Computed values

Calculations on a Zn atom (neighbours O at 1.87 and 1.91 Å; nearest metal In at 2.91 Å; 1.84 Å from the defect) at an O vacancy holding one H (charge 0; as H on metal; the missing O was bonded to 1 In and 2 Zn; nearest metals Zn at 1.8 Å, In at 1.9 Å, Zn at 2.1 Å, Zn at 2.5 Å and Zn at 3.2 Å) in amorphous InGaZnO4 of low density (5.24 g/cm³) with LAK on r²SCAN geometries (remark: a learned potential made the glass; this form is never the stable one in HSE06) yield a s contribution to the local spin moment in the PAW sphere of 0.046 electrons, a p contribution to the atom's net spin in its projector augmented-wave (PAW) sphere of 0.049 electrons and a local d spin magnetization in the PAW sphere of 0.008 electrons.